Computed values

## VO (space group R-3m), (11-20) surface, 5.3 Å film
r²SCAN results
remark: doubtful
surface energy: 0.53 J m⁻²